{"compound": "SrCaPdAu", "space_group": "F-43m", "method": "DFT-r2SCAN", "imaginary part of the interband dielectric function at 3 eV": 6.4, "imaginary part of the interband dielectric function at 5 eV": 4.9}
{"compound": "Ba2Pt3CuGa4", "space_group": "P-4m2, #115", "method": "DFT-r2SCAN", "imaginary part of the interband dielectric function at 3 eV": 8.0, "imaginary part of the interband dielectric function at 5 eV": 6.5}
{"compound": "Ta2AlB6", "space_group": "P6/mmm, #191", "method": "DFT-r2SCAN", "imaginary part of the interband dielectric function at 0.5 eV": 56, "imaginary part of the interband dielectric function at 0.75 eV": 35, "imaginary part of the interband dielectric function at 1 eV": 33, "imaginary part of the interband dielectric function at 1.25 eV": 22, "imaginary part of the interband dielectric function at 1.5 eV": 22, "imaginary part of the interband dielectric function at 2 eV": 23}
{"compound": "Ba3In2Sn9", "space_group": "Immm", "method": "DFT-r2SCAN", "imaginary part of the interband dielectric function at 3 eV": 15, "imaginary part of the interband dielectric function at 5 eV": 4.1}
{"compound": "MnNiPdPt", "space_group": "Pmmm, #47", "method": "DFT-r2SCAN", "imaginary part of the interband dielectric function at 3 eV": 15, "imaginary part of the interband dielectric function at 5 eV": 5.3}
{"compound": "MgSc2Zr3N6", "space_group": "C2/m, #12", "method": "DFT-r2SCAN", "imaginary part of the interband dielectric function at 3 eV": 2.7, "imaginary part of the interband dielectric function at 5 eV": 4.6}
{"compound": "Ti3Pt", "space_group": "Pm-3n", "method": "DFT-r2SCAN", "imaginary part of the interband dielectric function at 3 eV": 10, "imaginary part of the interband dielectric function at 5 eV": 11}
{"compound": "Ti4MoAu3", "space_group": "P4/mmm, #123", "method": "DFT-r2SCAN", "imaginary part of the interband dielectric function at 0.5 eV": 81, "imaginary part of the interband dielectric function at 0.75 eV": 41, "imaginary part of the interband dielectric function at 1 eV": 29, "imaginary part of the interband dielectric function at 1.25 eV": 24, "imaginary part of the interband dielectric function at 1.5 eV": 21, "imaginary part of the interband dielectric function at 2 eV": 21}
{"compound": "YSc2Zn6", "space_group": "P6/mmm", "method": "DFT-r2SCAN", "imaginary part of the interband dielectric function at 0.5 eV": 36, "imaginary part of the interband dielectric function at 0.75 eV": 35, "imaginary part of the interband dielectric function at 1 eV": 17, "imaginary part of the interband dielectric function at 1.25 eV": 21, "imaginary part of the interband dielectric function at 1.5 eV": 18, "imaginary part of the interband dielectric function at 2 eV": 11}
{"compound": "La2RhSn3", "space_group": "Cm, #8", "method": "DFT-r2SCAN", "imaginary part of the interband dielectric function at 3 eV": 13, "imaginary part of the interband dielectric function at 5 eV": 7.4}
{"compound": "Ta5Rh4Pd", "space_group": "P4/mmm, #123", "method": "DFT-r2SCAN", "imaginary part of the interband dielectric function at 3 eV": 17, "imaginary part of the interband dielectric function at 5 eV": 13}
{"compound": "ZrPd8", "space_group": "I4/mmm, #139", "method": "DFT-r2SCAN", "imaginary part of the interband dielectric function at 0.5 eV": 61, "imaginary part of the interband dielectric function at 0.75 eV": 48, "imaginary part of the interband dielectric function at 1 eV": 42, "imaginary part of the interband dielectric function at 1.25 eV": 32, "imaginary part of the interband dielectric function at 1.5 eV": 24, "imaginary part of the interband dielectric function at 2 eV": 22}
{"compound": "Heusler Ru2MnGa", "method": "DFT-r2SCAN", "imaginary part of the interband dielectric function at 3 eV": 23, "imaginary part of the interband dielectric function at 5 eV": 8.1}
{"compound": "LiMg2Rh", "space_group": "Fm-3m, #225", "method": "DFT-r2SCAN", "imaginary part of the interband dielectric function at 0.5 eV": 63, "imaginary part of the interband dielectric function at 0.75 eV": 39, "imaginary part of the interband dielectric function at 1 eV": 22, "imaginary part of the interband dielectric function at 1.25 eV": 20, "imaginary part of the interband dielectric function at 1.5 eV": 16, "imaginary part of the interband dielectric function at 2 eV": 13}
{"compound": "NiCuZn2", "space_group": "Pmmn", "method": "DFT-r2SCAN", "imaginary part of the interband dielectric function at 0.5 eV": 36, "imaginary part of the interband dielectric function at 0.75 eV": 36, "imaginary part of the interband dielectric function at 1 eV": 15, "imaginary part of the interband dielectric function at 1.25 eV": 11, "imaginary part of the interband dielectric function at 1.5 eV": 12, "imaginary part of the interband dielectric function at 2 eV": 11}
{"compound": "Zr3C2Bi", "space_group": "P63/mmc", "method": "DFT-r2SCAN", "imaginary part of the interband dielectric function at 3 eV": 13, "imaginary part of the interband dielectric function at 5 eV": 10}
{"compound": "YMgRhIr", "space_group": "F-43m, #216", "method": "DFT-r2SCAN", "imaginary part of the interband dielectric function at 0.5 eV": 59, "imaginary part of the interband dielectric function at 0.75 eV": 29, "imaginary part of the interband dielectric function at 1 eV": 29, "imaginary part of the interband dielectric function at 1.25 eV": 27, "imaginary part of the interband dielectric function at 1.5 eV": 19, "imaginary part of the interband dielectric function at 2 eV": 12}
{"compound": "Tb2Ni3B6", "space_group": "Cmmm", "method": "DFT-r2SCAN", "imaginary part of the interband dielectric function at 0.5 eV": 52, "imaginary part of the interband dielectric function at 0.75 eV": 36, "imaginary part of the interband dielectric function at 1 eV": 38, "imaginary part of the interband dielectric function at 1.25 eV": 35, "imaginary part of the interband dielectric function at 1.5 eV": 29, "imaginary part of the interband dielectric function at 2 eV": 16}
{"compound": "TaNbC2", "space_group": "R-3m, #166", "method": "DFT-r2SCAN", "imaginary part of the interband dielectric function at 0.5 eV": 56, "imaginary part of the interband dielectric function at 0.75 eV": 28, "imaginary part of the interband dielectric function at 1 eV": 16, "imaginary part of the interband dielectric function at 1.25 eV": 11, "imaginary part of the interband dielectric function at 1.5 eV": 9.9, "imaginary part of the interband dielectric function at 2 eV": 8.8}
{"compound": "SrMo6Te8", "space_group": "R-3, #148", "method": "r²SCAN+rVV10", "imaginary part of the interband dielectric function at 0.5 eV": 12, "imaginary part of the interband dielectric function at 0.75 eV": 8.9, "imaginary part of the interband dielectric function at 1 eV": 8.4, "imaginary part of the interband dielectric function at 1.25 eV": 4.9, "imaginary part of the interband dielectric function at 1.5 eV": 5.7, "imaginary part of the interband dielectric function at 2 eV": 9.2}
{"compound": "Zr4RhPd", "space_group": "P4/mcc, #124", "method": "DFT-r2SCAN", "imaginary part of the interband dielectric function at 0.5 eV": 111, "imaginary part of the interband dielectric function at 0.75 eV": 72, "imaginary part of the interband dielectric function at 1 eV": 47, "imaginary part of the interband dielectric function at 1.25 eV": 39, "imaginary part of the interband dielectric function at 1.5 eV": 34, "imaginary part of the interband dielectric function at 2 eV": 23}
{"compound": "NbNiRh2", "space_group": "P4/mmm, #123", "method": "DFT-r2SCAN", "imaginary part of the interband dielectric function at 0.5 eV": 16, "imaginary part of the interband dielectric function at 0.75 eV": 29, "imaginary part of the interband dielectric function at 1 eV": 29, "imaginary part of the interband dielectric function at 1.25 eV": 38, "imaginary part of the interband dielectric function at 1.5 eV": 44, "imaginary part of the interband dielectric function at 2 eV": 49}
{"compound": "Sc4NiBi2", "space_group": "I4/mcm, #140", "method": "DFT-r2SCAN", "imaginary part of the interband dielectric function at 0.5 eV": 16, "imaginary part of the interband dielectric function at 0.75 eV": 28, "imaginary part of the interband dielectric function at 1 eV": 33, "imaginary part of the interband dielectric function at 1.25 eV": 30, "imaginary part of the interband dielectric function at 1.5 eV": 24, "imaginary part of the interband dielectric function at 2 eV": 13}
{"compound": "Zr5Pb3As", "space_group": "P6_3/mcm, #193", "method": "DFT-r2SCAN", "imaginary part of the interband dielectric function at 3 eV": 15, "imaginary part of the interband dielectric function at 5 eV": 12}
{"compound": "germanium(II) telluride", "space_group": "R-3m, #166", "method": "r²SCAN+rVV10", "imaginary part of the interband dielectric function at 0.5 eV": 2.6, "imaginary part of the interband dielectric function at 0.75 eV": 8.9, "imaginary part of the interband dielectric function at 1 eV": 12, "imaginary part of the interband dielectric function at 1.25 eV": 13, "imaginary part of the interband dielectric function at 1.5 eV": 16, "imaginary part of the interband dielectric function at 2 eV": 15}
{"compound": "YAuZn3", "space_group": "P2_1/m, #11", "method": "DFT-r2SCAN", "imaginary part of the interband dielectric function at 0.5 eV": 70, "imaginary part of the interband dielectric function at 0.75 eV": 61, "imaginary part of the interband dielectric function at 1 eV": 46, "imaginary part of the interband dielectric function at 1.25 eV": 38, "imaginary part of the interband dielectric function at 1.5 eV": 34, "imaginary part of the interband dielectric function at 2 eV": 21}
{"compound": "Mg5IrAg4", "space_group": "P4/mmm", "method": "DFT-r2SCAN", "imaginary part of the interband dielectric function at 3 eV": 6.7, "imaginary part of the interband dielectric function at 5 eV": 3.3}
{"compound": "CaAu6In2", "space_group": "C2/m", "method": "DFT-r2SCAN", "imaginary part of the interband dielectric function at 0.5 eV": 78, "imaginary part of the interband dielectric function at 0.75 eV": 73, "imaginary part of the interband dielectric function at 1 eV": 52, "imaginary part of the interband dielectric function at 1.25 eV": 36, "imaginary part of the interband dielectric function at 1.5 eV": 31, "imaginary part of the interband dielectric function at 2 eV": 21}
{"compound": "Y2PdGa", "space_group": "Amm2, #38", "method": "DFT-r2SCAN", "imaginary part of the interband dielectric function at 3 eV": 6.6, "imaginary part of the interband dielectric function at 5 eV": 7.6}
{"compound": "ZrTi4Ni", "space_group": "P4/mmm", "method": "DFT-r2SCAN", "imaginary part of the interband dielectric function at 0.5 eV": 87, "imaginary part of the interband dielectric function at 0.75 eV": 60, "imaginary part of the interband dielectric function at 1 eV": 51, "imaginary part of the interband dielectric function at 1.25 eV": 44, "imaginary part of the interband dielectric function at 1.5 eV": 33, "imaginary part of the interband dielectric function at 2 eV": 20}
{"compound": "Sr2Pd4SnBi3", "space_group": "P-4m2, #115", "method": "r²SCAN+rVV10", "imaginary part of the interband dielectric function at 3 eV": 7.8, "imaginary part of the interband dielectric function at 5 eV": 6.8}
{"compound": "NaPtF6", "space_group": "R-3", "method": "DFT-r2SCAN", "imaginary part of the interband dielectric function at 0.5 eV": 1.8, "imaginary part of the interband dielectric function at 0.75 eV": 0.00, "imaginary part of the interband dielectric function at 1 eV": 0.00, "imaginary part of the interband dielectric function at 1.25 eV": 0.00, "imaginary part of the interband dielectric function at 1.5 eV": 0.00, "imaginary part of the interband dielectric function at 2 eV": 0.37}